Calculated properties

| Formula | Space group | System | Functional | Remark | Result |
|---|---|---|---|---|---|
| polar o-phase (Pca21) HfO2 (001) film with 6 layers of metal ions and vacuum on both sides | - | polar axis c, 1×2 cell, with 2 × (OH⁻ added on the positive face and H⁺ added on the negative face), doped with 1 La for Hf and 1 F for O per 52 Å² cell, dopants in the middle layers | r2SCAN on r2SCAN+rVV10 geometries | not checked against measurements; sensitive to the arrangement of H; its sign can depend on which middle layer the dopants took | change on doping in the vacuum-level step (polarization's positive face minus polarization's negative face) -1.12 eV |
| 0.25 ML O(hcp)-(2×2)/Ru(0001) + 15.9 F(ads) per nm² | - | removal of one surface atom as RuO2F2(g), surface area of 1.01 nm² per cell | r2SCAN+rVV10 | not checked against measurements; a rebuilt layer, which a real surface needn't reach; an upper bound | removal energy (at the easiest site found, with any ligands taken from the surface) 3.78 eV |
| alpha-Al2O3 | R-3c | Be on Al's site | HSE06 hybrid DFT | the host's gap may be too narrow; not checked against measurements | transition level above valence band (0/-1) 1.20 eV; transition level below conduction band (0/-1) 6.91 eV |
| aluminum | Fm-3m | N–N interstitial–interstitial complex, 108-atom host supercell | r2SCAN meta-GGA | not checked against measurements; the interaction reaches far, so further shells and periodic images may matter | binding energy (of the most stable configuration found, positive if they attract) 0.367 eV |
| Au | Fm-3m | Pt on Au's site next to a vacancy of Au, in the lowest form on its migration path | DFT (PBEsol) | a rival form or path lies close; this method missed its lab check | lowest principal value of the elastic dipole (positive if it expands the crystal) -9.9 eV; middle principal value of the elastic dipole (positive if it expands the crystal) -9.7 eV; highest principal value of the elastic dipole (positive if it expands the crystal) -9.7 eV |
| the aqueous equilibrium [AsCl(OH)2] ⇌ [AsOCl(OH)]⁻ + H⁺ | - | - | PBE0-D3(BJ)/SMD//B3LYP-D4 with no outer waters and a literature proton hydration energy | the same calculation in ωB97M-V/SMD missed its lab check; the method's mean absolute error on like measurements is 4.1 log units | pKa at 25 °C 9.8 |
| gas-phase dissociative electron attachment e⁻ + InCl(NMe2)2 → In(NMe2)2 + Cl⁻ | - | - | r2SCAN-D4//ωB97X-D3(BJ) | not checked against measurements | thermochemical threshold energy at 0 K 0.25 eV |
| bare monoclinic HfO2(-111) | - | surface Hf atom (bonded to 6 O, and to Cl of the adsorbate; 1.3 Å below the adsorbate-free surface's top heavy atom; one of 4 alike) beside reacted SiCl4 (split into Cl3Si (on Hf and O) and Cl (on Hf)), coverage 0.76 per nm² | HSE06 ΔSCF on r2SCAN+rVV10 geometries | its lab check passed, but had no case like this; its calibration, in a metal, may not carry over; other products may be lower; less sure for a transition metal in a compound | core-level Hf 4f7/2 binding energy (from the vacuum level of the adsorbate-free surface, calibrated to one measured line) 21.67 eV |
| WCl5 adsorbed on bare RuAl(110) | - | coverage 1.00 per nm², intact | rev-vdW-DF2 | at best metastable, as a reacted form is lower in r2SCAN+rVV10 | shortest bond from adsorbate W to surface Al 2.56 Å |
| amorphous Si3N4 surface with 4.3 NH2 nm⁻² and 4.3 NH nm⁻² | - | reaction Mo(CO)6 → MoC6O6(NH2)* (in which the surface's Si-N bond parts, with what it took from the surface in brackets) at a full inhibitor layer of acetic acid (bound by AcOH + NH2* → C2H3O2* + NH3; 4.3 per nm²), cell footprint 1.16 nm², gas pressure set to 10 Pa | transition-state theory on r2SCAN+rVV10 | not checked against measurements; its edge-sharing tetrahedra may be unusually reactive; one patch of a glass that a learned potential made; the slab has a lower form; with estimated vibrations | log10 of the prefactor of the reaction from the adsorbed state in s⁻¹ (250 °C) 12.2; log10 of the rate constant of the reaction from the adsorbed state in s⁻¹ (250 °C) -3.5 |
| thermal ALD of CoSi2 on Si-terminated CoSi2(111) from Co(acac)2, then Si3H8 | - | doses: 10 Pa for 2 s then 100 Pa for 10 s, with 5 s purges, acac: acetylacetonate | a mean-field microkinetic model on RPBE//rev-vdW-DF2 (worse than guessing on published processes) | this model missed its lab check; growth from the precursor alone may be false; the model has no sink for the precursor's carbon, so any that stays limits growth; saturation is unsure, as dense layers rebuild the surface; no growth of CoSi2; that may be false, as this functional puts deposition too far uphill; not yet steady | net Co growth per cycle (400 °C) 0.00 atoms/nm²; net Si growth per cycle (400 °C) 0.028 atoms/nm² |
| gas-phase dissociative ionization e⁻ + BHMe2 → BHMe⁺ + CH3 + 2 e⁻ | - | - | PBE0-D3(BJ)//ωB97X-D3(BJ) | not checked against measurements | thermochemical threshold energy at 0 K 11.43 eV |
| H interstitial in an amorphous In-Zn mixed oxide (In:Zn = 1:5 by moles of metal) | - | averaged over sites | DD-PBE0 + transition-state theory with r2SCAN prefactors | a learned potential made the glass; not checked against measurements | log10 of the lowest-barrier hop's rate per second (charge +1, the proton moves to another O, at 100 °C) 5.2; log10 of the lowest-barrier hop's rate per second (charge +1, the proton moves to another O, at 250 °C) 7.4; log10 of the lowest-barrier hop's rate per second (charge +1, the proton moves to another O, at 400 °C) 8.7 |
| adsorbate-free Si(001)-(2x1) | - | band of the Si-H stretch of SiH bonded to three Si (one mode per cell) at the reacting site after the step GeH4(g) → GeH3* + H* (at the two atoms of one dimer (bare Si and bare Si)), in-plane cell area of 2.4 nm² | DFT (PBEsol) | the product may have lower forms | harmonic wavenumber 2088 cm-1 |
| pre-reaction complex of the gas-phase protolysis TiCl4 + HCOOH → Ti(HCOO)Cl3 + HCl | - | 2S+1 = 1 | r2SCAN-D4//ωB97X-D3(BJ) | not checked against measurements | enthalpy at 298 K relative to the separated reactants -39.4 kJ/mol |
| rutile TiO2 | P42/mnm | Ag on Ti's site, net spin 0 μB at charge -1 and 1 μB at charge -2, in a metastable form at charge -2 | HSE06 hybrid DFT | the spin is unsure; depends on the cell's size | transition level above valence band (-1/-2) 1.16 eV; transition level below conduction band (-1/-2) 2.26 eV |
| tetragonal (P42/nmc) Hf0.25Zr0.75O2 with Ce on 3.12% of the cation sites | - | stress-free, one quasi-random Zr24Hf7CeO64 cell | r2SCAN+rVV10 | - | volume per cation site 33.64 Å³ |
| 4.5×10²⁰ cm⁻³ As-doped SiC (polytype 3C, F-43m, Si-site dopant fraction 0.926%) | - | periodic neutral impurities, r2SCAN lattice of the undoped host, spin-orbit coupling neglected | r2SCAN meta-GGA | not checked against measurements | number of free electrons per dopant 1 |
| anatase TiO2 co-doped with 2 Ga and 1 W on Ti sites per 8 formula units | - | lowest-energy arrangement identified, unstressed, Cm, a ≤ b in the ideal anatase setting | r2SCAN+rVV10 | not checked against measurements | lattice constant a 3.765 Å; lattice constant b 3.779 Å; lattice constant c 9.632 Å; volume per formula unit 34.26 Å³; largest deviation of a cell angle from 90° 0.2 degrees |
| osmium monosilicide | Pm-3m | 0.2 at.% Os-rich | r2SCAN + dilute-defect thermodynamics | this method missed its lab check on diffusion in compounds; uses lower magnetic states in which it wasn't relaxed | effective activation energy at 300 °C of diffusion by the Os vacancy, formation plus migration 6.53 eV; effective activation energy at 300 °C of diffusion by the Si vacancy, formation plus migration 2.03 eV; effective activation energy at 300 °C of diffusion by the Os antisite-vacancy pair, formation plus migration 4.25 eV; effective activation energy at 300 °C of diffusion by the Si antisite-vacancy pair, formation plus migration 9.18 eV; effective activation energy at 300 °C of diffusion by the Si interstitial, formation plus migration 7.71 eV |
| gas-phase dissociation RuMeCl⁺ → RuCl + CH3⁺ | - | - | ωB97M-V//ωB97X-D3(BJ) | not checked against measurements; unsure, as CCSD(T) disagrees | dissociation energy at 0 K 3.62 eV |
| amorphous InGaZnO4 generated with a cooling rate of 270 K/ps | - | O atom (bonded to 2 In and 1 Zn; 3.80 Å from the defect) at an O vacancy holding one H (charge +1; as H on metal; the missing O was bonded to 1 Ga and 3 Zn; nearest metals Ga at 1.8 Å, Zn at 2.1 Å, Zn at 2.3 Å, Zn at 2.8 Å and Zn at 2.9 Å) | r2SCAN meta-GGA | not checked against measurements; a learned potential made the glass; without the cell's charged background, about 0.2 eV higher per unit of positive charge; with the core hole its sign may differ | initial-state O 1s binding-energy shift (relative to its element's mean in the defect-free film) 0.15 eV; initial-state O 1s binding-energy shift (relative to the same atom without the defect) 0.01 eV |
| a-InZnO (In:Zn = 1:1) | - | O atom (bonded to 3 In and 1 Zn; 3.15 Å from the defect) at an O vacancy holding one H (charge +1; as H on metal; the missing O was bonded to 1 In and 3 Zn; nearest metals Zn at 1.7 Å, In at 2.2 Å, Zn at 2.4 Å, Zn at 2.5 Å and In at 3.3 Å) | HSE06 on r2SCAN geometries | such values missed their lab check; a learned potential made the glass | quadrupole coupling C_Q of ¹⁷O 1.06 MHz |
| wurtzite gallium nitride | P63mc | Ca_Ga-H_i associate, total spin moment of 1 μB in the +1 charge state and 0 μB in the 0 charge state | HSE06 hybrid DFT | from an extrapolated curve; such barriers missed their lab check, and real ones can be far lower | classical capture barrier from the configuration-coordinate curves (hole capture at charge 0) 0.12 eV; Marcus capture barrier (hole capture at charge 0) 0.12 eV |
| zinc-blende GaAs | F-43m | Sn on Ga's site next to interstitial H, charge 0, C3v symmetry, local vibrational mode: the highest of 2, mainly a stretch of Sn-H | HSE06 at r2SCAN's lattice | - | harmonic wavenumber (64-site cell, one k-point) 1445 cm-1 |
| aqueous cleavage of the Hf-O bond of Hf(OH)3-OZr(OH)3 (a cluster model of doped or mixed HfO2) by H2O2 (keeping its O-O bond) | - | 3 extra explicit H2O, [etchant] = 1 M, incoming ligand coordinates to the metal first | ωB97M-V/SMD//B3LYP-D4 | this method missed its lab check; includes the metal's uptake of water; the metal may hold too few waters; forms with a further bridge, which can be much lower, were left out | electronic energy of the third intermediate relative to the separated reactants (with the bond whole and a new group other than water on the metal) -171.2 kJ/mol; electronic energy of the fourth transition state relative to the separated reactants (2 H transfers) -107.5 kJ/mol; electronic energy of the fourth intermediate relative to the separated reactants (with the bond whole and a new group other than water on the metal) -122.4 kJ/mol; electronic energy of the fifth transition state relative to the separated reactants (Hf-O breaks) -110.6 kJ/mol; electronic energy of the product complex relative to the separated reactants -130.5 kJ/mol |
| H at the Σ11 (332)[1-10] symmetric tilt grain boundary in bcc Mo | - | lowest-energy interstitial site, one solute atom per 0.93 nm² | r2SCAN meta-GGA | this method missed its lab check | segregation energy from an interstitial site in bulk Mo (negative if bound) -0.83 eV |
| the gas-phase dissociative electron attachment e⁻ + ScCl2(NEtMe) → ScCl2⁻ + NEtMe | - | - | r2SCAN-D4//ωB97X-D3(BJ) | not checked against measurements | thermochemical threshold energy at 0 K 2.34 eV |
| amorphous oxide with a metal composition of In:Ga:Zn = 3:1:1 | - | O atom (bonded to 3 In at 2.07 to 2.12 Å), quenched sample no. 2, free of defects | HSE06 on r2SCAN geometries | such values missed their lab check; a learned potential made the glass | quadrupole coupling C_Q of ¹⁷O 6.34 MHz |
| TiAl | P4/mmm | F trapped at a vacancy of Ti, F next to 4 Ti, one Al atom moved from its own site to a site of Ti | r2SCAN meta-GGA | run without spin, though r2SCAN would give the crystal moments | Bader charge of F -0.87 e; Bader volume of F 10.5 Å³ |
| Ta_2 adsorbed on a 2D h-BN monolayer | - | lowest-energy isomer identified, without surface reaction | HSE06+D3(BJ)//r2SCAN+rVV10 | the same calculation in r2SCAN+rVV10 missed its lab check | binding energy per atom against isolated adatoms (positive if bound) 2.03 eV; energy to detach one atom as an isolated adatom 4.06 eV; binding energy per atom against free atoms (positive if bound) 2.67 eV |
| Si (Fd-3m) with Bi on 3.12% of the Si sites (1.5×10²¹ cm⁻³) | - | periodic array of neutral dopants, at the undoped r2SCAN lattice | r2SCAN meta-GGA | the same calculation in HSE06 missed its lab check | change from spin-orbit coupling in the optical effective mass (undoped host with as many electrons in rigid bands) 0.0 % |